r²SCAN predicts that CoTiS2 (Pnma) has a formation energy per atom of -1.04 eV/atom. HSE predicts that La4Te2S3 (Cmce) has a calculated SOC-corrected band gap of 0.00 eV. r²SCAN+rVV10 predicts that Cs2NaLiTe2 (Ibam) has an electron effective mass m* of 0.60 mₑ. r²SCAN predicts that HfAuZn2 (F-43m) has an imaginary part of the interband dielectric function at 0.5 eV of 0.11, an imaginary part of the interband dielectric function at 0.75 eV of 2.1, an imaginary part of the interband dielectric function at 1 eV of 17, an imaginary part of the interband dielectric function at 1.25 eV of 22, an imaginary part of the interband dielectric function at 1.5 eV of 28 and an imaginary part of the interband dielectric function at 2 eV of 16.